Simulation summary

When gaseous Mg(OH)(hfac)⁻ (doublet, anion of: (hexafluoroacetylacetonato)(hydroxo)magnesium) is calculated with ωB97X-D3(BJ), the net Hirshfeld charge on the Mg atom is 0.64 e, the charge on the hydroxy group from Hirshfeld population analysis is -0.44 e, the Hirshfeld charge on the hfac ligand is -1.19 e, the unpaired spin population on magnesium from Hirshfeld analysis is 0.02, the unpaired spin population on the hydroxyl ligand from Hirshfeld analysis is 0.00 and the Hirshfeld spin density on the hexafluoroacetylacetonato (hfac) ligand is 0.98.